DFT results

*CO2 → *CO + *O on Ru(0001) predosed with oxygen to 5.9 atoms nm⁻², slab cell with a surface area of 1.02 nm² by rev-vdW-DF2 (remark: this method missed its lab check on clean surfaces' barriers; the barrier may be too high, as the path starts above the reactants' lowest state; it binds differently on the clean surface) -> change in transition-state energy from the clean surface, with both energies relative to the gas 0.70 eV
the reaction MoCl* → Mo* + Cl* on Mo(321) precovered with 7.2 Cl per nm², 1.11 nm² cell by optB88-vdW//rev-vdW-DF2 (remark: the same calculation in rev-vdW-DF2 missed its lab check on clean surfaces' barriers; the barrier may be far too high, as the path may not begin at the reactant's lowest pose; the saddle has no imaginary mode on a rigid slab; the layer rearranges into a higher form than its reference, and a lower one may exist) -> change in transition-state energy from the clean surface, with both energies relative to the gas 2.53 eV